Calculated properties

compound & space group & theory & result \\
\hline
V6O13 & Cm & r2SCAN+U & V 3d electron count per atom (filled states) 2.9; centroid of the occupied V 3d PDOS (E_F = 0) -4.48 eV; O 2p electron count per atom (filled states) 4.8; centroid of the occupied O 2p PDOS (E_F = 0) -4.40 eV \\
Nb2Co2AlSb & I-42d & r2SCAN meta-GGA & Sb 5s electron count per atom (filled states) 1.4; mean energy of the filled antimony 5s states measured from the valence band edge -10.39 eV; Sb 5p electron count per atom (filled states) 3.5; mean energy of the filled antimony 5p states measured from the valence band edge -3.80 eV \\
Na2GeSe3 & P2_1/c & r2SCAN+rVV10 & Ge 4s electron count per atom (filled states) 1.3; mean energy of the filled germanium 4s states measured from the valence band edge -9.31 eV; Ge 4p electron count per atom (filled states) 2.3; Se 4p electron count per atom (filled states) 4.7; mean energy of the filled selenium 4p states measured from the valence band edge -1.70 eV \\
SnSb4Se7 & P-3m1 & r2SCAN+rVV10 & Se 4p electron count per atom (filled states) 4.4; mean energy of the filled selenium 4p states measured from the valence band edge -3.21 eV \\
YRh3As & I4mm & r2SCAN meta-GGA & As 4p electron count per atom (filled states) 3.4; centroid of the occupied As 4p PDOS (E_F = 0) -4.83 eV \\
Rb2LaNpO6 & Fm-3m & r2SCAN meta-GGA & Np 6d electron count per atom (filled states) 1.8; mean energy of the filled neptunium 6d states measured from the valence band edge -2.87 eV; Np 5f electron count per atom (filled states) 3.5; mean energy of the filled neptunium 5f states measured from the valence band edge -1.90 eV; O 2p electron count per atom (filled states) 4.6; mean energy of the filled oxygen 2p states measured from the valence band edge -1.69 eV \\
Y3Sc & Pmmn & r2SCAN meta-GGA & Y 4d electron count per atom (filled states) 2.1; centroid of the occupied Y 4d PDOS (E_F = 0) -1.02 eV; Sc 3d electron count per atom (filled states) 1.6; centroid of the occupied Sc 3d PDOS (E_F = 0) -0.84 eV \\
LaSc2Ni9 & P63/mmc & r2SCAN meta-GGA & La 5d electron count per atom (filled states) 2.7; centroid of the occupied La 5d PDOS (E_F = 0) -2.91 eV; La 4f electron count per atom (filled states) 0.3; centroid of the occupied La 4f PDOS (E_F = 0) -1.89 eV; Sc 3d electron count per atom (filled states) 1.9; centroid of the occupied Sc 3d PDOS (E_F = 0) -2.39 eV \\
KNa2PO3S & Cm & r2SCAN meta-GGA & S 3p electron count per atom (filled states) 5.0; mean energy of the filled sulfur 3p states measured from the valence band edge -0.93 eV \\
ZrCo6Ge6 & P6/mmm & r2SCAN meta-GGA & Ge 4p electron count per atom (filled states) 2.9; centroid of the occupied Ge 4p PDOS (E_F = 0) -4.31 eV \\
Y3Ge2Se & Immm & r2SCAN meta-GGA & Se 4p electron count per atom (filled states) 4.6; centroid of the occupied Se 4p PDOS (E_F = 0) -3.81 eV \\
ScPt2Ga & Cmcm & r2SCAN meta-GGA & Ga 4p electron count per atom (filled states) 2.3; centroid of the occupied Ga 4p PDOS (E_F = 0) -3.84 eV \\